Simulation summary

With r2SCAN+rVV10, we obtain for CdAlCl₄ in P1̄ a mean Bader basin volume (Cd) of 24.3 Å³, a mean Bader basin volume (Al) of 4.5 Å³ and a mean Bader basin volume (Cl) of 32.7 Å³.
With r2SCAN+rVV10, we obtain for Y₃Te₂S in I4/mmm a mean Bader basin volume (Y) of 17.0 Å³, a mean Bader basin volume (Te) of 39.1 Å³ and a mean Bader basin volume (S) of 29.9 Å³.
With r2SCAN, we obtain for VMoIrPt in Pmmm a mean Bader basin volume (V) of 9.3 Å³, a mean Bader basin volume (Mo) of 13.2 Å³, a mean Bader basin volume (Ir) of 17.4 Å³ and a mean Bader basin volume (Pt) of 17.5 Å³.
Calculations on Pd(NH3)2(NO2)2 in P-1 with r2SCAN+rVV10 yield a mean Bader basin volume (Pd) of 19.4 Å³, a mean Bader basin volume (O) of 15.3 Å³, a mean Bader basin volume (N) of 10.9 Å³ and a mean Bader basin volume (H) of 3.1 Å³.
Calculations on La₂C₂F in C2/c with r2SCAN yield a mean Bader basin volume (La) of 23.5 Å³, a mean Bader basin volume (C) of 16.3 Å³ and a mean Bader basin volume (F) of 16.5 Å³.
With r2SCAN, we obtain for BaInAmO₄ in P2₁/c a mean Bader basin volume (Ba) of 24.0 Å³, a mean Bader basin volume (In) of 11.3 Å³, a mean Bader basin volume (Am) of 18.6 Å³ and a mean Bader basin volume (O) of 14.2 Å³.
With r2SCAN+rVV10, we obtain for Rb₈PaO₆ in R3̄ a mean Bader basin volume (Rb) of 38.9 Å³, a mean Bader basin volume (Pa) of 16.4 Å³ and a mean Bader basin volume (O) of 17.6 Å³.
Calculations on Na₂Mn₂(C₂O₄)(SO₃)₂·2H₂O in C2/c with r2SCAN+U+rVV10 yield a mean Bader basin volume (Na) of 9.1 Å³, a mean Bader basin volume (Mn) of 10.4 Å³, a mean Bader basin volume (H) of 1.8 Å³, a mean Bader basin volume (C) of 5.4 Å³, a mean Bader basin volume (S) of 11.1 Å³ and a mean Bader basin volume (O) of 16.1 Å³.